Computed values

r2SCAN+rVV10 with HSE06 band edges run on Nb₃Te₄(10-10)/AgInS₂(101) stack (remark: this method failed a lab check: a barrier's change between two metals on one substrate) finished: φBn = 0.57 eV, φBp = 0.88 eV
dielectric-dependent PBE0 run on GaN/a-Sn₀.₇La₀.₃O₁.₈₅ interface (remark: a learned potential made the glass) finished: theoretical energy gap of the insulator = 3.845 eV
r2SCAN+rVV10 run on R3m BaTiO3(11-20) on P21/c LaTaO4(100) finished: W_sep = 1.34 J m-2, shortest nearest-neighbor distance across the interface = 2.36 angstrom, interface dipole Δ = 0.27 eV
r2SCAN+rVV10 run on Pbcn BiVO4(010) on Fm-3m CdO(100) finished: W_sep = 0.78 J m-2, shortest nearest-neighbor distance across the interface = 2.11 angstrom, interface dipole Δ = 1.13 eV